Calculated properties

triclinic TlAsClF3 (P-1, triclinic); r²SCAN; mean atomic volume: 21.1 Å³ per atom